Formula & Symmetry & Method & Calculated VBM–CBM gap [eV] \\
\hline
monoclinic Ag2CdGeTeSe3 & Cm & hybrid DFT (HSE06) & 0.70 \\
tetragonal Zn2SnGeP4 & I-4 & G0W0 with spin-orbit coupling & 1.91 \\
rhombohedral BaTiF6 & R-3m & hybrid DFT (HSE06) & 6.82 \\
tetragonal AgPd2PtS4 & P42/m & hybrid DFT (HSE06) & 0.00 \\